DFT results

At the GGA-PBEsol level, Ga,V-codoped polar orthorhombic ZrO₂ (Pca2₁) with 9.38% Ga and 9.38% V on the cation sites (cell and ions relaxed to zero stress, single Zr₂₆Ga₃V₃O₆₄ SQS cell, single-domain state, 1 along the long axis, 3 along P measured from the fluorite phase) (remark: not checked against measurements) shows a piezoelectric constant e33 of -0.97 C/m², a piezoelectric constant e31 of -2.10 C/m², a piezoelectric constant e32 of -1.80 C/m², a piezoelectric constant e15 of -0.39 C/m² and a piezoelectric constant e24 of 0.89 C/m².
At the r²SCAN level, (Mg, Si)-codoped w-Al₀.₆₇Sc₀.₃₃N with Mg on 2.08% and Si on 2.08% of cation sites (zero pressure, one Al₃₀Sc₁₆SiMgN₄₈ SQS, single-domain state) (remark: not checked against measurements) shows a piezoelectric constant e33 of 2.40 C/m², a piezoelectric constant e31 of -0.69 C/m², a piezoelectric constant e15 of -0.23 C/m² and a piezoelectric constant e31,f of a clamped film of -2.16 C/m².
According to HSE, (Sr, Hf)-codoped w-GaN with Sr on 8.33% and Hf on 8.33% of cation sites (zero pressure, one Ga₄₀Sr₄Hf₄N₄₈ SQS, single-domain state) (remark: not checked against measurements) has a piezoelectric constant e33 of 0.90 C/m², a piezoelectric constant e31 of -0.40 C/m², a piezoelectric constant e15 of -0.31 C/m² and a piezoelectric constant e31,f of a clamped film of -0.71 C/m².
At the r²SCAN level, o-HfO₂ (Pca2_1) anion-doped with Se on 3.12% of the anion sublattice (no applied stress, Hf₃₂O₆₂Se₂ model cell, single-domain crystal, axis convention: 1 the longest axis, 3 parallel to P on the fluorite-referenced branch) (remark: not checked against measurements) shows a piezoelectric constant e33 of -1.42 C/m², a piezoelectric constant e31 of -1.59 C/m², a piezoelectric constant e32 of -1.82 C/m², a piezoelectric constant e15 of -0.27 C/m² and a piezoelectric constant e24 of 0.61 C/m².
At the r²SCAN level, Ca,W-codoped polar orthorhombic Hf₀.₅Zr₀.₅O₂ (Pca2₁) with 3.12% Ca and 3.12% W on the cation sites (cell and ions relaxed to zero stress, single Hf₁₅Zr₁₅CaWO₆₄ SQS cell, single-domain state, 1 along the long axis, 3 along P measured from the fluorite phase) (remark: not checked against measurements) shows a piezoelectric constant e33 of -1.54 C/m², a piezoelectric constant e31 of -2.48 C/m², a piezoelectric constant e32 of -1.79 C/m², a piezoelectric constant e15 of -0.38 C/m² and a piezoelectric constant e24 of 0.66 C/m².
At the GGA-PBEsol level, zinc-doped ZrO₂ in the polar Pca2_1 phase, Zn on 3.12% of cation sites with compensating V_O on 1.56% of O sites ((001) film, +2% biaxial strain, Zr₃₁ZnO₆₃ SQS cell, single domain, axis 1 = long axis, axis 3 ∥ P (fluorite reference)) (remark: not checked against measurements) shows a piezoelectric constant e33 of -1.98 C/m², a piezoelectric constant e31 of -2.75 C/m², a piezoelectric constant e32 of -2.09 C/m², a piezoelectric constant e15 of -0.51 C/m² and a piezoelectric constant e24 of 0.59 C/m².
According to r²SCAN, polar orthorhombic Hf₀.₅Zr₀.₅O₂ (space group Pca2_1) with 3.12% of the cations replaced by Y and 1.56% of the anions replaced by F (cell and ions relaxed to zero stress, single Zr₁₆Hf₁₅YO₆₃F SQS cell, single-domain state, 1 along the long axis, 3 along P measured from the fluorite phase) (remark: not checked against measurements) has a piezoelectric constant e33 of -1.35 C/m², a piezoelectric constant e31 of -1.84 C/m², a piezoelectric constant e32 of -1.64 C/m², a piezoelectric constant e15 of -0.30 C/m² and a piezoelectric constant e24 of 0.67 C/m².
At the GGA-PBEsol level, Ge,Ce-codoped polar orthorhombic ZrO₂ (Pca2₁) with 6.25% Ge and 6.25% Ce on the cation sites (cell and ions relaxed to zero stress, single Zr₂₈Ge₂Ce₂O₆₄ SQS cell, single-domain state, 1 along the long axis, 3 along P measured from the fluorite phase) (remark: not checked against measurements) shows a piezoelectric constant e33 of -2.15 C/m², a piezoelectric constant e31 of -1.55 C/m², a piezoelectric constant e32 of -2.24 C/m², a piezoelectric constant e15 of -0.34 C/m² and a piezoelectric constant e24 of 1.26 C/m².
At the r2SCAN+rVV10 level, wz-ZnO with Zr and compensating vacancies on 4.17% and 4.17% of the cation lattice sites, respectively (zero pressure, one Zn₄₄Zr₂O₄₈ SQS, single-domain state) (remark: not checked against measurements) shows a piezoelectric constant e33 of 1.27 C/m², a piezoelectric constant e31 of -0.62 C/m², a piezoelectric constant e15 of -0.50 C/m² and a piezoelectric constant e31,f of a clamped film of -1.40 C/m².
According to r²SCAN, wz-Zn₀.₆₇Mg₀.₃₃O with Ga and compensating vacancies on 4.17% and 2.08% of the cation lattice sites, respectively (zero pressure, one Zn₂₉Mg₁₆Ga₂O₄₈ SQS, single-domain state) (remark: not checked against measurements) has a piezoelectric constant e33 of 1.44 C/m², a piezoelectric constant e31 of -0.64 C/m², a piezoelectric constant e15 of -0.44 C/m² and a piezoelectric constant e31,f of a clamped film of -1.42 C/m².
According to HSE, polar orthorhombic (Pca21) ZrO2 with La on 3.12% of the cation sites, Sc on 3.12% of the cation sites and compensating vacancies on 1.56% of the O sites (stress-free, one quasi-random Zr30LaScO63 cell, single domain, axis 1 the long one and 3 along the polarization as counted from fluorite) (remark: not checked against measurements) has a piezoelectric constant e33 of -1.37 C/m², a piezoelectric constant e31 of -1.84 C/m², a piezoelectric constant e32 of -1.88 C/m², a piezoelectric constant e15 of -0.33 C/m² and a piezoelectric constant e24 of 0.56 C/m².
According to LDA, Sc,V-codoped polar orthorhombic HfO₂ (Pca2₁) with 3.12% Sc and 3.12% V on the cation sites (cell and ions relaxed to zero stress, single Hf₃₀ScVO₆₄ SQS cell, single-domain state, 1 along the long axis, 3 along P measured from the fluorite phase) (remark: not checked against measurements) has a piezoelectric constant e33 of -2.22 C/m², a piezoelectric constant e31 of -2.83 C/m², a piezoelectric constant e32 of -2.30 C/m², a piezoelectric constant e15 of -0.47 C/m² and a piezoelectric constant e24 of 0.46 C/m².
At the r2SCAN+rVV10 level, La-doped ferroelectric orthorhombic HfO₂ (Pca2_1, 12.5% of cation sites) with charge-compensating vacancies on 3.12% of the O sites and the dopants successively filling adjacent cation planes perpendicular to the a axis (no applied stress, Hf₂₈La₄O₆₂ model cell, single-domain crystal, axis convention: 1 the longest axis, 3 parallel to P on the fluorite-referenced branch) (remark: not checked against measurements) shows a piezoelectric constant e33 of -0.69 C/m², a piezoelectric constant e31 of -0.66 C/m², a piezoelectric constant e32 of -0.80 C/m², a piezoelectric constant e15 of 0.01 C/m² and a piezoelectric constant e24 of 0.78 C/m².
According to r2SCAN+rVV10, Sr,Nb-codoped polar orthorhombic HfO₂ (Pca2₁) with 6.25% Sr and 12.5% Nb on the cation sites (cell and ions relaxed to zero stress, single Hf₂₆Nb₄Sr₂O₆₄ SQS cell, single-domain state, 1 along the long axis, 3 along P measured from the fluorite phase) (remark: not checked against measurements) has a piezoelectric constant e33 of -1.20 C/m², a piezoelectric constant e31 of -2.21 C/m², a piezoelectric constant e32 of -1.80 C/m², a piezoelectric constant e15 of -0.19 C/m² and a piezoelectric constant e24 of 0.83 C/m².
At the r²SCAN level, polar orthorhombic ZrO₂ (space group Pca2_1) with 3.12% of the cations replaced by Sc and 1.56% of the anions replaced by H (cell and ions relaxed to zero stress, single Zr₃₁ScO₆₃H SQS cell, single-domain state, 1 along the long axis, 3 along P measured from the fluorite phase) (remark: not checked against measurements) shows a piezoelectric constant e33 of -1.38 C/m², a piezoelectric constant e31 of -1.84 C/m², a piezoelectric constant e32 of -1.83 C/m², a piezoelectric constant e15 of -0.30 C/m² and a piezoelectric constant e24 of 0.69 C/m².
According to LDA, wurtzite Zn0.67Mg0.33O with Ti on 4.17% of the cation sites and compensating vacancies on 4.17% of the cation sites (stress-free, one quasi-random Zn28Mg16Ti2O48 cell, single domain) (remark: not checked against measurements) has a piezoelectric constant e33 of 2.03 C/m², a piezoelectric constant e31 of -0.40 C/m², a piezoelectric constant e15 of -0.43 C/m² and a piezoelectric constant e31,f of a clamped film of -2.02 C/m².
At the LDA level, wurtzite ZnS with 16.7% Mg on the cation sublattice (zero pressure, one Zn₄₀Mg₈S₄₈ SQS, single-domain state) (remark: not checked against measurements) shows a piezoelectric constant e33 of 0.29 C/m², a piezoelectric constant e31 of -0.20 C/m², a piezoelectric constant e15 of -0.14 C/m² and a piezoelectric constant e31,f of a clamped film of -0.30 C/m².
According to HSE, wurtzite GaN with 4.17% Cr on the cation sublattice (zero pressure, one Ga₄₆Cr₂N₄₈ SQS, single-domain state) (remark: not checked against measurements) has a piezoelectric constant e33 of 0.85 C/m², a piezoelectric constant e31 of -0.41 C/m², a piezoelectric constant e15 of -0.19 C/m² and a piezoelectric constant e31,f of a clamped film of -0.63 C/m².
According to GGA-PBEsol, polar orthorhombic (Pca21) Hf0.5Zr0.5O2 with Zn on 3.12% of the cation sites and W on 3.12% of the cation sites (stress-free, one quasi-random Hf15Zr15ZnWO64 cell, single domain, axis 1 the long one and 3 along the polarization as counted from fluorite) (remark: not checked against measurements) has a piezoelectric constant e33 of -1.53 C/m², a piezoelectric constant e31 of -2.02 C/m², a piezoelectric constant e32 of -1.68 C/m², a piezoelectric constant e15 of -0.30 C/m² and a piezoelectric constant e24 of 0.67 C/m².
According to r²SCAN, wurtzite ZnS with 25% Mg on the cation sublattice (zero pressure, one Zn₃₆Mg₁₂S₄₈ SQS, single-domain state) (remark: not checked against measurements) has a piezoelectric constant e33 of 0.29 C/m², a piezoelectric constant e31 of -0.18 C/m², a piezoelectric constant e15 of -0.14 C/m² and a piezoelectric constant e31,f of a clamped film of -0.28 C/m².
At the GGA-PBEsol level, polar orthorhombic (Pca21) Hf0.5Zr0.5O2 with Zn on 6.25% of the cation sites and W on 6.25% of the cation sites (stress-free, one quasi-random Hf14Zr14Zn2W2O64 cell, single domain, axis 1 the long one and 3 along the polarization as counted from fluorite) (remark: not checked against measurements) shows a piezoelectric constant e33 of -1.47 C/m², a piezoelectric constant e31 of -2.09 C/m², a piezoelectric constant e32 of -1.61 C/m², a piezoelectric constant e15 of -0.30 C/m² and a piezoelectric constant e24 of 0.71 C/m².